Task: estimate the SevenNet-l3i5 (machine-learned potential) result for L12 Pt3Ag (Pm-3m) (+1.6% biaxial strain in the (001) plane).
Answer: energy relative to the unstrained structure 3.356 meV/atom and average in-plane normal stress (+ tensile, − compressive) 1.969 GPa

Q: What does MACE-MPA-0 (machine-learned potential) give for L10 FeNi (P4/mmm) (+3% axial strain in the [100] direction)?
A: The energy relative to the unstrained structure is 7.172 meV/atom and the σ (uniaxial, tension positive) is 6.329 GPa.